tetragonal AlCu in P4/mmm, no. 123 | r²SCAN | σ_abs/V for a small spherical nanoparticle in water at λ = 400–700 nm 8.3 μm²/μm³ | σ_abs/V for a small spherical nanoparticle in water at λ = 700–1350 nm 2.5 μm²/μm³
Cr4RhIr in F-43m | r²SCAN | σ_abs/V for a small spherical nanoparticle in water at λ = 400–700 nm 7.1 μm²/μm³ | σ_abs/V for a small spherical nanoparticle in water at λ = 700–1350 nm 3.1 μm²/μm³
orthorhombic Cu2Pd3Si in Cmmm, no. 65 | r²SCAN | σ_abs/V for a small spherical nanoparticle in water at λ = 400–700 nm 23 μm²/μm³ | σ_abs/V for a small spherical nanoparticle in water at λ = 700–1350 nm 5.3 μm²/μm³
tetragonal InPt4La2Ge3 in P-4m2, no. 115 | r²SCAN | σ_abs/V for a small spherical nanoparticle in water at λ = 400–700 nm 22 μm²/μm³ | σ_abs/V for a small spherical nanoparticle in water at λ = 700–1350 nm 7.3 μm²/μm³
tetragonal CrNdAsO in P4/nmm, no. 129 | r²SCAN | σ_abs/V for a small spherical nanoparticle in water at λ = 400–700 nm 9.6 μm²/μm³ | σ_abs/V for a small spherical nanoparticle in water at λ = 700–1350 nm 10 μm²/μm³
triclinic NiCoZr2 in P-1, no. 2 | r²SCAN | σ_abs/V for a small spherical nanoparticle in water at λ = 400–700 nm 13 μm²/μm³ | σ_abs/V for a small spherical nanoparticle in water at λ = 700–1350 nm 4.2 μm²/μm³
Tb2RhSi3 in P63/mmc | r²SCAN | σ_abs/V for a small spherical nanoparticle in water at λ = 400–700 nm 15 μm²/μm³ | σ_abs/V for a small spherical nanoparticle in water at λ = 700–1350 nm 5.6 μm²/μm³
tetragonal Co5MoTi4 in P4/mmm, no. 123 | r²SCAN | σ_abs/V for a small spherical nanoparticle in water at λ = 400–700 nm 7.8 μm²/μm³ | σ_abs/V for a small spherical nanoparticle in water at λ = 700–1350 nm 5.1 μm²/μm³
monoclinic Sn5Zn2Sr5 in C2/m, no. 12 | r²SCAN | σ_abs/V for a small spherical nanoparticle in water at λ = 400–700 nm 24 μm²/μm³ | σ_abs/V for a small spherical nanoparticle in water at λ = 700–1350 nm 6.2 μm²/μm³
monoclinic Ga2Pd3Sr2 in C2/m, no. 12 | r²SCAN | σ_abs/V for a small spherical nanoparticle in water at λ = 400–700 nm 26 μm²/μm³ | σ_abs/V for a small spherical nanoparticle in water at λ = 700–1350 nm 6.6 μm²/μm³
tetragonal SnGaPt5 in P4/mmm, no. 123 | r²SCAN | σ_abs/V for a small spherical nanoparticle in water at λ = 400–700 nm 11 μm²/μm³ | σ_abs/V for a small spherical nanoparticle in water at λ = 700–1350 nm 3.0 μm²/μm³
monoclinic Ir6Zr5Sc in C2/m, no. 12 | r²SCAN | σ_abs/V for a small spherical nanoparticle in water at λ = 400–700 nm 14 μm²/μm³ | σ_abs/V for a small spherical nanoparticle in water at λ = 700–1350 nm 4.6 μm²/μm³
rhombohedral Pt2RhRuLa6 in R3, no. 146 | r²SCAN | σ_abs/V for a small spherical nanoparticle in water at λ = 400–700 nm 16 μm²/μm³ | σ_abs/V for a small spherical nanoparticle in water at λ = 700–1350 nm 5.6 μm²/μm³
monoclinic BiLa4SbS2 in P2/m, no. 10 | r2SCAN+rVV10 | σ_abs/V for a small spherical nanoparticle in water at λ = 400–700 nm 13 μm²/μm³ | σ_abs/V for a small spherical nanoparticle in water at λ = 700–1350 nm 12 μm²/μm³
Y2NiPt3Al2 in P3m1 | r²SCAN | σ_abs/V for a small spherical nanoparticle in water at λ = 400–700 nm 23 μm²/μm³ | σ_abs/V for a small spherical nanoparticle in water at λ = 700–1350 nm 5.7 μm²/μm³
monoclinic Ga5In2Zn4 in C2/m, no. 12 | r²SCAN | σ_abs/V for a small spherical nanoparticle in water at λ = 400–700 nm 5.9 μm²/μm³ | σ_abs/V for a small spherical nanoparticle in water at λ = 700–1350 nm 1.6 μm²/μm³
hexagonal Pb3Ca5 in P63/mcm, no. 193 | r²SCAN | σ_abs/V for a small spherical nanoparticle in water at λ = 400–700 nm 19 μm²/μm³ | σ_abs/V for a small spherical nanoparticle in water at λ = 700–1350 nm 5.8 μm²/μm³
orthorhombic Zn2Au2Y2LaSi4 in Immm, no. 71 | r²SCAN | σ_abs/V for a small spherical nanoparticle in water at λ = 400–700 nm 14 μm²/μm³ | σ_abs/V for a small spherical nanoparticle in water at λ = 700–1350 nm 6.5 μm²/μm³
tetragonal Sn8MgCa2 in P4/mmm, no. 123 | r²SCAN | σ_abs/V for a small spherical nanoparticle in water at λ = 400–700 nm 10 μm²/μm³ | σ_abs/V for a small spherical nanoparticle in water at λ = 700–1350 nm 2.2 μm²/μm³
orthorhombic PdSe2 | r2SCAN+rVV10 | σ_abs/V for a small spherical nanoparticle in water at λ = 400–700 nm 13 μm²/μm³ | σ_abs/V for a small spherical nanoparticle in water at λ = 700–1350 nm 1.9 μm²/μm³
monoclinic Bi2SnIn2 in C2/m, no. 12 | r2SCAN+rVV10 | σ_abs/V for a small spherical nanoparticle in water at λ = 400–700 nm 9.7 μm²/μm³ | σ_abs/V for a small spherical nanoparticle in water at λ = 700–1350 nm 2.0 μm²/μm³
tetragonal NdB4 in P4/mbm, no. 127 | r²SCAN | σ_abs/V for a small spherical nanoparticle in water at λ = 400–700 nm 19 μm²/μm³ | σ_abs/V for a small spherical nanoparticle in water at λ = 700–1350 nm 8.9 μm²/μm³
orthorhombic InMg2Sc in Amm2, no. 38 | r²SCAN | σ_abs/V for a small spherical nanoparticle in water at λ = 400–700 nm 16 μm²/μm³ | σ_abs/V for a small spherical nanoparticle in water at λ = 700–1350 nm 4.7 μm²/μm³
cubic GaInCaBa in F-43m, no. 216 | r²SCAN | σ_abs/V for a small spherical nanoparticle in water at λ = 400–700 nm 28 μm²/μm³ | σ_abs/V for a small spherical nanoparticle in water at λ = 700–1350 nm 6.5 μm²/μm³